Simulation summary

r²SCAN ΔSCF on HSE06 geometries predicts that a Si atom (bonded to 1 N at 1.76 Å and 3 Si at 2.35 to 2.52 Å; 1.2 Å into the Si from the interface) in a stack of nitrided SiO2 layer on (001)-oriented Si (remark: atoms' shifts narrowly missed their lab check; one small model of the interface; the frozen core made Si's shifts 12% too large in test molecules) has a ΔBE(Si 2p) vs. the mean in the Si interior of 0.82 eV. HSE06 ΔSCF on r²SCAN geometries gives a nitrogen-for-carbon substitution neighboring an oxygen-for-carbon substitution in 4H-silicon carbide (4H polytype, charge +1, on the C site with 4 Si at 1.89 Å, atom: Si with 1 O at 1.83 Å, 2 C at 1.87 Å and 1 Si at 2.41 Å, 1.8 Å from the defect) (remark: such values missed their lab check; the frozen core may make Si's shifts 10 to 20% too large) a Si 2p core-level shift relative to the same site in the perfect crystal of 1.02 eV and a Si 2p core-level binding energy shift relative to the average over Si sites in the perfect crystal of 1.04 eV. PBEsol ΔSCF on HSE06 geometries gives a Si atom (bonded to 1 H at 1.48 Å and 3 C at 1.84 to 1.88 Å; bonded to the added H; 0.9 Å into the 4H-SiC from the interface at the Si face (0001) of 4H-SiC) at interstitial H (charge +1; 0.6 Å into the amorphous SiO2 from the interface at the Si face (0001) of 4H-SiC) in a stack of SiO2 on polar 4H-SiC surfaces (remark: atoms' shifts narrowly missed their lab check; one small model of the interface; the frozen core made Si's shifts 12% too large in test molecules) a Si 2p binding energy shift with respect to the same atom without the defect of 0.40 eV, an initial-state term of ΔE_B(Si 2p) relative to the same atom in the defect-free model of 0.21 eV and a Si 2p chemical shift due to final-state effects, relative to the same atom in the defect-free system of 0.19 eV. HSE06 ΔSCF on r²SCAN geometries gives As on Si's site next to Ga on Si's site in diamond cubic Si (Fd-3m) (charge 0, atom: Si with 3 Si at 2.35 to 2.36 Å and 1 As at 2.40 Å, 2.4 Å from the defect) (remark: such values missed their lab check; one k-point can split like atoms by about 0.3 eV; the frozen core may make Si's shifts 10 to 20% too large) a ΔE_B(Si 2p) relative to the perfect crystal of 0.46 eV.